DFT results

tetragonal BaNiPtGe2 (I-4m2) was studied in DFT (r2SCAN), where its average Bader volume per Ba atom equals 26.3 Å³, its average Bader volume per Ni atom equals 15.3 Å³, its average Bader volume per Pt atom equals 23.6 Å³ and its average Bader volume per Ge atom equals 21.1 Å³.
Within DFT (r2SCAN), Ru-99 Mossbauer data on orthorhombic Ru2Rh (Cmcm) is found to have an average isomer shift relative to Ru metal of 0.00 mm/s.
tetragonal Sr2MgPd4Bi3 (P-4m2) was studied in r²SCAN+rVV10, where its reflectance dip wavelength equals 440 nm and its reflectivity at the dip equals 31 %.
Dy5(BO3)2F9 (C2/c) was studied in DFT (r2SCAN), where its Pugh's ratio B/G equals 2.15, its longitudinal acoustic velocity equals 5.43 km s⁻¹, its shear wave velocity equals 2.91 km s⁻¹, its average speed of sound equals 3.25 km s⁻¹, its Debye temperature T_D equals 430 K and its κ_L,min equals 1.2 W/mK.
Na3OsN3 (Cmcm) was studied in DFT (r2SCAN), where its electron effective mass along b equals 1.7 m_e, its m_e* along c equals 5.2 m_e and its electron effective mass m_e* along the a direction equals 8.9 m_e.
Within DFT (r2SCAN), tetragonal Cr2NiPd9 (P4/mmm) is found to have a shortest Ni–Pd distance of 2.71 Å, a nearest-neighbour Pd–Pd distance of 2.71 Å and a shortest Cr–Pd distance of 2.74 Å.
monoclinic Sr2FeRh2 (C2/c) was studied in DFT (r2SCAN), where its electronic density of states at the Fermi level N(E_F) equals 0.46 per eV per atom.
hexagonal LiTl3Mo2O8 (P6_3mc) was studied in DFT (r2SCAN), where its average Bader volume per Li atom equals 2.9 Å³, its average Bader volume per Tl atom equals 28.6 Å³, its average Bader volume per Mo atom equals 11.2 Å³ and its average Bader volume per O atom equals 16.9 Å³.